DFT results

compound, system, theory, remark, result
"wz-Al0.75Sc0.25N containing substitutional C and O at anion-site fractions of 4.17% and 4.17%, respectively", "zero stress, one Al36Sc12C2N44O2 special quasirandom structure (SQS), single-domain", HSE06, not checked against measurements, "piezoelectric tensor component e33 2.52 C/m2; piezoelectric tensor component e31 -0.80 C/m2; piezoelectric tensor component e15 -0.24 C/m2; e31,f -2.17 C/m2"
polar orthorhombic (Pca21) ZrO2 with Lu on 6.25% of the cation sites and Nb on 6.25% of the cation sites, "cell and ions relaxed to zero stress, single Zr28Lu2Nb2O64 SQS cell, single-domain state, 1 along the long axis, 3 along P measured from the fluorite phase", HSE06, not checked against measurements, piezoelectric tensor component e33 -1.45 C/m2; piezoelectric tensor component e31 -2.30 C/m2; piezoelectric tensor component e32 -1.87 C/m2; piezoelectric tensor component e15 -0.36 C/m2; piezoelectric tensor component e24 0.70 C/m2
polar orthorhombic (Pca21) Hf0.5Zr0.5O2 with Er on 6.25% of the cation sites and compensating vacancies on 1.56% of the O sites, "coherently strained (111) film, 0% biaxial, disorder represented by one Hf15Zr15Er2O63 quasirandom cell, single ferroelectric domain, 1-axis long, 3-axis parallel to the fluorite-referenced polarization", r²SCAN+rVV10, not checked against measurements, piezoelectric tensor component e33 -1.34 C/m2; piezoelectric tensor component e31 -1.25 C/m2; piezoelectric tensor component e32 -1.53 C/m2; piezoelectric tensor component e15 -0.17 C/m2; piezoelectric tensor component e24 0.67 C/m2
scandium-doped wurtzite AlN (50% of cation sites), "(0001) film, biaxial strain ε = -3%, one Al24Sc24N48 quasirandom cell, no domain walls", r2SCAN, not checked against measurements, "piezoelectric tensor component e33 2.16 C/m2; piezoelectric tensor component e31 -0.76 C/m2; piezoelectric tensor component e15 -0.32 C/m2; e31,f -2.24 C/m2"